First-principles data

Crystal, Case, Method, Remark, Result
gaseous Hf(allyl)(NMe2)2, name: (allyl)bis(dimethylamido)hafnium, ωB97M-V//ωB97X-D3(BJ), not checked against measurements, adiabatic electron affinity 0.46 eV
gaseous Zr(MeCp)(OMe), name: methoxo(methylcyclopentadienyl)zirconium, CCSD(T)//ωB97X-D3(BJ), not checked against measurements; a ground state's spin is unsure; spin-contaminated, adiabatic electron affinity 0.48 eV; anion vertical detachment energy 0.48 eV
gaseous Ti(GeH3)(NMe2)2, name: bis(dimethylamido)(germyl)titanium, ωB97M-V//ωB97X-D3(BJ), not checked against measurements, adiabatic electron affinity 0.94 eV
gaseous V(tBu)Cl2, name: (tert-butyl)dichlorovanadium, ωB97M-V//ωB97X-D3(BJ), not checked against measurements, adiabatic electron affinity (the anion is rearranged) 2.07 eV
gaseous CoCp(CO)(NCMe), name: (acetonitrile)(carbonyl)(cyclopentadienyl)cobalt, r²SCAN-D4//ωB97X-D3(BJ), not checked against measurements; the double hybrid and the other functionals disagree; a ground state's spin is unsure; the ion may have a lower form; another form is lower in this method, adiabatic electron affinity (the anion is in loosely held pieces) 0.68 eV
gaseous Fe(CO)4(PF3), name: tetracarbonyl(trifluorophosphine)iron, ωB97M-V//ωB97X-D3(BJ), not checked against measurements; the double hybrid and the other functionals disagree; the ion is at best metastable, adiabatic electron affinity 0.76 eV; anion vertical detachment energy 2.00 eV
gaseous CuBr2, name: copper dibromide, ωB97M-V//ωB97X-D3(BJ), the double hybrid and the other functionals disagree, adiabatic electron affinity 4.20 eV
gaseous Cr(CO)3(NH3), name: amminetricarbonylchromium, ωB97M-V//ωB97X-D3(BJ), not checked against measurements, adiabatic electron affinity 0.43 eV
gaseous CoCl2(AsH3), name: (arsine)dichlorocobalt, PBE0-D3(BJ)//ωB97X-D3(BJ), not checked against measurements, adiabatic electron affinity (the anion is in loosely held pieces) 1.99 eV; anion vertical detachment energy (the anion is in loosely held pieces) 2.66 eV
gaseous Sb(NHMe)3, name: tris(methylamido)antimony, CCSD(T)//ωB97X-D3(BJ), not checked against measurements; the ion is at best metastable, adiabatic electron affinity -0.34 eV; anion vertical detachment energy 0.74 eV
gaseous TaOI, name: iodooxotantalum, PBE0-D3(BJ)//ωB97X-D3(BJ), not checked against measurements; a ground state's spin is unsure; lacks much of the ion's spin-orbit lowering, adiabatic electron affinity 1.78 eV
gaseous BH(AsH3), name: (arsine)hydridoboron, B2GP-PLYP-D3(BJ)//ωB97X-D3(BJ), "not checked against measurements; a ground state's spin is unsure; a species has a lower, rearranged form; the neutral has a lower form; this method's vertical and adiabatic electronic energies are in an impossible order, so at least one is poor", adiabatic electron affinity (the anion is rearranged) 3.74 eV
gaseous Zr(O)H, name: hydridooxozirconium, B2GP-PLYP-D3(BJ)//ωB97X-D3(BJ), this method's mean absolute error is over its lab check's limit, adiabatic electron affinity 1.15 eV
gaseous Ti(SiMe3)(OMe)2, name: dimethoxo(trimethylsilyl)titanium, ωB97M-V//ωB97X-D3(BJ), not checked against measurements, adiabatic electron affinity 0.75 eV
gaseous Ga(OH)(Me-amd), "name: (N,N'-dimethylacetamidinato)(hydroxo)gallium", ωB97M-V//ωB97X-D3(BJ), not checked against measurements, adiabatic electron affinity 1.34 eV
gaseous Zr(tBu)(OMe)3, name: (tert-butyl)trimethoxozirconium, r²SCAN-D4//ωB97X-D3(BJ), not checked against measurements; the ion is at best metastable, adiabatic electron affinity -0.20 eV; anion vertical detachment energy 0.71 eV
gaseous Hf(GeH3)(NMe2)3, name: tris(dimethylamido)(germyl)hafnium, ωB97M-V//ωB97X-D3(BJ), not checked against measurements; the ion is at best metastable; a dipole-bound anion wouldn't show in this basis, adiabatic electron affinity -0.22 eV
gaseous Sn(dmae)2, name: bis(2-dimethylaminoethoxo)tin, r²SCAN-D4//ωB97X-D3(BJ), not checked against measurements; the ion is at best metastable, adiabatic electron affinity (the anion is rearranged) -0.22 eV; anion vertical detachment energy (the anion is rearranged) 1.36 eV
gaseous Hf(NHtBu)(OMe)3, name: (tert-butylamido)trimethoxohafnium, B2GP-PLYP-D3(BJ)//ωB97X-D3(BJ), not checked against measurements; the ion is at best metastable, adiabatic electron affinity -0.64 eV; anion vertical detachment energy 0.31 eV
gaseous Cr(CO)3(NCMe), name: (acetonitrile)tricarbonylchromium, ωB97M-V//ωB97X-D3(BJ), not checked against measurements, adiabatic electron affinity 1.48 eV
gaseous SiF3(OSiMe3), name: trifluoro(trimethylsiloxy)silane, CCSD(T)//ωB97X-D3(BJ), not checked against measurements; the ion is at best metastable; a dipole-bound anion wouldn't show in this basis, adiabatic electron affinity -0.78 eV
gaseous V(NCO)3, name: tris(isocyanato)vanadium, ωB97M-V//ωB97X-D3(BJ), not checked against measurements; a structure keeps a stray imaginary mode, adiabatic electron affinity 3.12 eV
gaseous W(CO)4, name: tetracarbonyltungsten, r²SCAN-D4//ωB97X-D3(BJ), -, adiabatic electron affinity 2.16 eV
gaseous Mn(iPr-amd)2, "name: bis(N,N'-diisopropylacetamidinato)manganese", ωB97M-V//ωB97X-D3(BJ), not checked against measurements; the ion is at best metastable, adiabatic electron affinity -0.66 eV; anion vertical detachment energy 0.46 eV
gaseous Mo(CO)(PMe3), name: carbonyl(trimethylphosphine)molybdenum, CCSD(T)//ωB97X-D3(BJ), not checked against measurements; a ground state's spin is unsure, adiabatic electron affinity 0.77 eV; anion vertical detachment energy 0.78 eV